Formula & Space group & Method & Reflectance (450 nm) [%] & Reflectance (550 nm) [%] & Reflectance (633 nm) [%] & Reflectance (650 nm) [%] \\
\hline
YNi3Ga2 & Cmmm, orthorhombic & r²SCAN & 44 & 54 & 59 & 60 \\
La2Cu3Zn5 & P-4m2, tetragonal & r²SCAN & 59 & 63 & 68 & 68 \\